Computed values

formula, space group, case, method, remark, result
LaNiIn intermetallic, "P-62m, no. 189", r2SCAN structure, LAK, -, ballistic conductance per unit area across the (0001) plane 0.577 ×10¹⁵ S/m²; ballistic conductance per unit area across the (10-10) plane 0.355 ×10¹⁵ S/m²; ballistic conductance per unit area across the (11-20) plane 0.357 ×10¹⁵ S/m²; ballistic conductance per unit area across the (10-11) plane 0.538 ×10¹⁵ S/m²
bare Mo(110), -, "reaction Ta(NtBu)(NMe2)3 → Ta(NtBu)(NMe2)2* + NMe2* (Ta(NtBu)(NMe2)3 = (tert-butylimido)tris(dimethylamido)tantalum), 1.12 nm² cell, gas at 10 Pa", transition-state theory on optB88-vdW//r2SCAN+rVV10, "r2SCAN+rVV10 missed its lab check on sticking probabilities; the product can fall back, so it assumes a further step that takes 1 s", "log10 of the net turnover frequency in s⁻¹ at 150 °C, neglecting competing reactions 4.1; log10 of the net turnover frequency in s⁻¹ at 250 °C, neglecting competing reactions 3.9; log10 of the net turnover frequency in s⁻¹ at 350 °C, neglecting competing reactions 3.6; log10 of the net turnover frequency in s⁻¹ at 450 °C, neglecting competing reactions 3.3"
gaseous (cyclopentadienyl)trimethoxotitanium (TiCp(OMe)3), -, "Ti atom (bonded to 3 O and 5 C), isolated molecule", r2SCAN ΔSCF on r2SCAN+rVV10 geometries, less sure for a transition metal in a compound, "titanium 2p3/2 core-electron binding energy shift (ΔCEBE) from Ti bonded to 4 Cl in gaseous TiCl₄ -2.82 eV; Ti 2p3/2 XPS shift due to initial-state effects, relative to Ti with 4 bonded Cl neighbors in TiCl₄ vapor -2.61 eV; screening contribution to the Ti 2p3/2 binding energy shift with respect to Ti bound to 4 Cl atoms in gaseous TiCl₄ -0.21 eV"
a free-standing (110) film of 8 cation layers cut from cubic (Fm-3m) ZrO2, -, with 2 H2O taken up on each face per 36 Å² cell, LDA on r2SCAN+rVV10 geometries, "not checked against measurements; the film left that phase as it relaxed, and what it became depends on the search", "surface excess energy per unit area relative to the parent crystal and gaseous H₂O at 0 K, averaged over both sides -0.253 J m⁻²; energy above the monoclinic bulk (space group P21/c), with H₂O referenced to the free molecule at 0 K 22.9 meV per cation"
gaseous WCl5(AsH3)⁺, -, cation of: (arsine)pentachlorotungsten, ωB97M-V//ωB97X-D3(BJ), -, ground state multiplicity M 1
N₂H₄* → NH₂NH* + H* on Rh(111) precovered with 7.9 NH/nm², -, 1.01 nm² cell, rev-vdW-DF2, "the layer rearranges into a higher form than its reference, and a lower one may exist", "breaking N-H bond distance at the TS 1.65 Å; rigid-slab imaginary frequency at the first-order saddle point, given as a positive number 679 cm^-1; transition-state net Bader charge of the adsorbate -0.14 e; zero-point vibrational energy correction to the forward reaction barrier -0.24 eV"
pseudomorphic Ag overlayer on Fe(100), -, -, RPBE, the same calculation in r2SCAN+rVV10 missed its lab check on wetting, "energy change per atom on transferring metal from its unstrained bulk to monolayer 1 (negative when it wets) -0.32 eV; ΔEf (ML 2) per atom vs. unstrained bulk metal 0.00 eV; ΔEf (ML 3) per atom vs. unstrained bulk metal 0.03 eV; surface energy change Δγ at 1 ML, with the film metal referenced to its bulk -0.62 J m⁻²; binding energy per atom of the first monolayer relative to free atoms (positive = bound) 2.33 eV; overlayer-to-subsurface energy difference per atom, E_sub − E_surf, for the first ML capped by one substrate layer 1.30 eV"
F atom loss from gaseous GeF₃Br to form GeF₂Br, -, -, r2SCAN-D4//ωB97X-D3(BJ), not checked against measurements, energy required to break the bond at T = 0 K 5.07 eV
"the second transition state in the aqueous cleavage of the Zn-O bond of Zn(OH)(H2O)2-OZn(OH)(H2O)2 (a cluster model of an oxide of In, Ga, Zn or Sn, such as IGZO or ITO) by HCl", -, "3 further explicit waters, etchant at 1 mol/L, its parts already together, a path on which the metal first binds the new group; at this point: Zn-O forms and Zn-O breaks", ωB97M-V/SMD//B3LYP-D4, -, WBI of the Zn–O bond to the leaving group 0.05; IAO partial charge of the central Zn 1.51 e; IAO-derived partial atomic charge on the O being displaced -1.10 e; Wiberg bond order (WBO) of the forming zinc–oxygen bond 0.12
a-InGaO (In:Ga = 1:5), -, "Ga atom (neighbours O at 1.83, 1.87, 1.87 and 1.88 Å; nearest metal Ga at 3.01 Å; 4.72 Å from the defect) at an O vacancy (charge +1; the missing O was bonded to 1 In and 2 Ga; nearest metals In at 2.0 Å, Ga at 2.0 Å, Ga at 3.1 Å, Ga at 3.1 Å and Ga at 3.5 Å)", r2SCAN meta-GGA, not checked against measurements; a learned potential made the glass; this method's Ga and In couplings were 30 to 70% too small in two measured radicals; the isotropic part lacks core polarization; this form is never the stable one in HSE06, ⁶⁹Ga isotropic HFC constant 146 MHz; ⁶⁹Ga hyperfine tensor eigenvalue closest to zero 141 MHz; principal ⁶⁹Ga HFCC (middle in magnitude) 142 MHz; largest-magnitude principal value of the ⁶⁹Ga hyperfine tensor 154 MHz
reaction Ti(N(CH3)2)2Cl* → Ti(N(CH3)2)Cl* + N(CH3)2* on Al-terminated Al3Ti(110), -, -, optB88-vdW//rev-vdW-DF2, the same calculation in rev-vdW-DF2 missed its lab check, activation energy from the adsorbed reactant 0.84 eV
Sn_Zn-H complex near the a-Al₂O₃/a-InGaZn₄O₇ interface, -, 0.3 Å into the amorphous InGaZn4O7 from interface 1, r2SCAN meta-GGA, one site in one model; not checked against measurements, "binding energy relative to interstitial H 6.9 Å into amorphous InGaZn₄O₇, bound positive, Fermi level at the amorphous InGaZn₄O₇ conduction band edge -0.14 eV"
isolated W adatom on W(110) with in-surface Sb at a concentration of 1/4 ML, -, -, r2SCAN+rVV10, "the adatom is metastable, as it's lower once it enters or rearranges the surface; the adatom is partly embedded, or the surface buckles under it; the added element's arrangement is assumed", "nearest-neighbor W distance at the lowest-energy site 2.46 Å; adsorption height at the most stable site, measured from the clean surface's topmost atom 0.81 Å; Bader charge at the lowest-energy site -0.16 e; Hirshfeld spin moment (absolute value) of the adsorbed atom at its global-minimum adsorption site 0.00 μB"
o-hafnium oxide, "Pca2₁, no. 29", "F(O), charge 0, spin 1/2, on the O site with 3 Hf at a mean 2.10 Å, about C1 symmetry, nucleus: O with 3 Hf at 2.03 to 2.17 Å, 2.17 Å from the atom with the most spin", r2SCAN on HSE06 geometries, this charge is never the stable one; the electron may be partly the host's own, ¹⁷O quadrupole coupling constant 1.78 MHz; ∫(ρ↑ − ρ↓) dV over the atom's Voronoi cell 0.069 electrons
P + Re system (two neutral atoms in free space), -, "lowest electronic state found, the interaction energy over the bare nuclei's repulsion", scalar-relativistic r2SCAN, "not checked against measurements; lacks spin-orbit coupling, which matters here", screening function φ(1.5 Å) 0.000801; screening function φ(1.6 Å) 0.000320; screening function φ(1.8 Å) -0.000231; screening function φ(2 Å) -0.000421
"Sb_2/TiN(111)-Ti (clean surface, Ti-terminated)", -, "lowest form found, unreacted with the surface", r2SCAN+rVV10, this method missed its lab check; the slab's magnetism may be an artefact, "cluster binding energy per atom vs. separated adatoms on the surface (positive = bound) 0.01 eV; energy cost of splitting off one atom as an isolated adatom 0.01 eV; per-atom atomisation energy of the adsorbed cluster into gas-phase atoms, leaving the clean slab 4.83 eV"
polar orthorhombic (Pca21) ZrO2 with La on 3.12% of the cation sites and Cl on 1.56% of the anion sites, -, "stress-free, one quasi-random Zr31LaO63Cl cell, single domain, axis 1 the long one and 3 along the polarization as counted from fluorite", HSE06 hybrid DFT, not checked against measurements, piezoelectric coefficient e33 -1.46 C m⁻²; piezoelectric coefficient e31 -2.26 C m⁻²; piezoelectric coefficient e32 -1.85 C m⁻²; piezoelectric coefficient e15 -0.39 C m⁻²; piezoelectric coefficient e24 0.57 C m⁻²
NiCl₂(10-14) slab, -, "ligand transfer Cl* + HI → I* + HCl, which hands I to a top Ni atom (originally bonded to 5 Cl), 1.44 nm² cell", r2SCAN+rVV10, -, equilibrium length of the newly formed I-Ni bond in the optimized product structure 2.68 Å
the gas-phase oxidative addition Rh(CH2CHCH2)(CO)2 + HI → RhH(CH2CHCH2)I(CO)2, -, -, CCSD(T)//ωB97X-D3(BJ), the same calculation in ωB97M-V missed its lab check on transition metals' reaction enthalpies; the path may end in a higher isomer of the product, ΔH_rxn at 298 K -66.2 kJ/mol
"barium-doped ZrO₂, monoclinic P21/c polymorph, 3.12% cation-site substitution, 1.56% of O sites vacant as compensation", -, "clamped to the polar phase's (111) plane at +2% biaxial strain, in its own lowest orientation, one quasi-random Zr31BaO63 cell", r2SCAN meta-GGA, not checked against measurements, "εr^S (static, mean) 21.9; strain-clamped static relative permittivity normal to the film, long axis at about 55° and twofold axis at about 55° to the normal, which lies in the obtuse angle 23.0; mean electronic dielectric constant 4.97; smallest principal static relative permittivity, strain-clamped 18.3; intermediate principal static dielectric constant at constant strain 23.4; maximum principal value of the clamped static dielectric tensor (constant strain) 23.9"
rock-salt phase of MgO, -, "(111) film at -2% biaxial strain, space group R-3m, pseudocubic axes a ≤ b ≤ c", PBEsol on r2SCAN+rVV10 geometries, this method missed its lab check, a-axis high-frequency permittivity ε∞ 3.12; high-frequency dielectric constant along b 3.12; ε∞ along c 3.12
a-InGaO (In:Ga = 1:1), -, "O atom (bonded to 3 In and 1 Ga; to 2 In and 1 Ga without the defect; 3.25 Å from the defect) at interstitial H (charge -1; as a hydroxyl; nearest metals In at 2.6 Å, In at 2.7 Å, Ga at 2.8 Å, In at 2.8 Å and In at 3.0 Å)", r2SCAN meta-GGA, "not checked against measurements; a learned potential made the glass; the structure isn't a minimum in HSE06; metals trap two of the electrons, and in HSE06 such forms are almost never as stable as charge +1; includes a lasting rearrangement of the glass; without the cell's charged background, about 0.2 eV higher per unit of positive charge; with the core hole its sign may differ", "O 1s XPS binding energy shift (initial-state approximation) referenced to the mean of all O sites in the defect-free film -0.17 eV; O 1s binding energy shift in the initial-state approximation, relative to the same atom without the defect 0.12 eV"
an O vacancy in a stack of amorphous SiO2 between TaN(001) electrodes with 4.0 more O per nm², -, "2.2 Å from the electrode's outer plane at interface 1, at a site bonded to 1 Si + 1 Ta, 8.0×10¹³ per cm²", LAK, one site in one model; not checked against measurements, "defect formation energy, EF set by the metal electrode, μ from the total energy of the O₂ molecule 6.13 eV; O transfer energy from this site to the nearer interface (negative = favourable) 2.26 eV"
IGZO, "P2/m, no. 10", "(N(O) + V(In)) complex, Ga and Zn ordered in rows, charge 0, spin 1, on the In site with 6 O at a mean 2.19 Å and the O site with 1 Ga and 3 In at a mean 2.15 Å, about C1 symmetry, nucleus: Zn with 4 O at 1.94 to 2.19 Å and 1 N at 2.13 Å, 2.13 Å from the atom with the most spin", PBEsol on HSE06 geometries, -, ⁶⁷Zn quadrupolar coupling constant CQ 11.9 MHz; ∫(ρ↑ − ρ↓) dV over the atom's Voronoi cell 0.065 electrons
amorphous TiO2 with 4.1 OH per nm², -, "reaction O-H* + Ru(EtCp)2 → O-Ru(EtCp)* + EtCpH (Ru(EtCp)2 = bis(ethylcyclopentadienyl)ruthenium) at a full inhibitor layer of 3-hexyne (bound by hexyne + H* → C6H11*; 2.7 per nm²), 1.46 nm² cell", HSE06-D3(BJ)//r2SCAN+rVV10, not checked against measurements; one patch of a glass that a learned potential made, energy of the adsorbed products relative to the separated reactants 2.54 eV
Ti in place of one N atom in the top plane of the N-terminated ε-TaN(10-11) surface, -, Ti relaxes off the site, BEEF-vdW on rescaled rev-vdW-DF2 geometries, "the same calculation in rev-vdW-DF2 missed its lab check on pure metals; magnetic, but relaxed without spin; reference state: metastable, as a structure with a displaced host atom lies over 1 eV lower", energy of the impurity at this site relative to the same kind of site 4.8 Å deep (negative means more stable here) -5.59 eV
the gas-phase reaction ReI5 → ReI4 + I, -, -, ωB97M-V//PBE0-D3(BJ), "unsure, as CCSD(T) disagrees; a ground state's spin is unsure", bond dissociation enthalpy (BDE) at 298 K 104.4 kJ/mol; Gibbs free energy change of the reaction at 298 K and 1 bar 61 kJ/mol; Gibbs free energy change of the reaction at 500 K and 1 bar 30 kJ/mol; Gibbs free energy change of the reaction at 700 K and 1 bar 0.0 kJ/mol
second transition state in the aqueous cleavage of the Si-O bond of Si(OH)2F-OSiH3 (a cluster model of SiO2) by acetic acid, -, "3 further explicit waters, etchant at 1 mol/L, associative path; at this point: H transfer", ωB97M-V/SMD//B3LYP-D4, -, WBI of the Si–O bond to the leaving group 0.45; IAO partial charge of the central Si 1.92 e; IAO-derived partial atomic charge on the O being displaced -0.89 e
"amorphous mixed oxide of indium, gallium and zinc in the atomic proportions 3:1:1", -, "In atom (bonded to 6 O; 2.09 Å from the defect) at an O vacancy holding one H (charge +1; as H on metal; the missing O was bonded to 3 In; nearest metals In at 2.1 Å, In at 2.1 Å, In at 2.1 Å, Ga at 3.5 Å and In at 3.8 Å)", r2SCAN meta-GGA, "such values missed their lab check, which had only other elements; a learned potential made the glass", C_Q (e²qQ/h) of ¹¹⁵In 161 MHz; electric field gradient asymmetry parameter 0.66
polar Pca2₁ phase of HfO₂ with 18.8 cat.% Y and compensating vacancies on 4.69% of O sites, -, "stress-free, one quasi-random Hf26Y6O61 cell, single domain, axis 1 the long one and 3 along the polarization as counted from fluorite", HSE06 hybrid DFT, not checked against measurements; the polar phase is strongly distorted, "piezoelectric coefficient d33 -0.3 pm/V; piezoelectric coefficient d31 1.1 pm/V; piezoelectric coefficient d32 -0.5 pm/V; piezoelectric coefficient d15 3.9 pm/V; piezoelectric coefficient d24 8.0 pm/V; d33,f of a substrate-clamped film along the c axis -0.06 pm/V"
low quartz (silica), -, "Sb(Si), charge 0, spin 1/2, about C1 symmetry, nucleus: O with 1 Si at 1.61 Å and 1 Sb at 1.91 Å, 1.91 Å from the atom with the most spin", HSE06 hybrid DFT, -, ¹⁷O HFC principal value Aii (lowest in magnitude) -36.9 MHz; ¹⁷O A-tensor eigenvalue of intermediate magnitude -37.1 MHz; ¹⁷O principal hyperfine coupling constant (largest in magnitude) -48.3 MHz; core correction A1c to the ¹⁷O Fermi-contact hyperfine coupling 1.61 MHz
gas-phase dissociative electron attachment e⁻ + SiMe(OMe)3 → Si(OMe)3 + CH3⁻, -, -, B2GP-PLYP-D3(BJ)//ωB97X-D3(BJ), not checked against measurements, thermochemical reaction threshold ΔE(0 K) 4.10 eV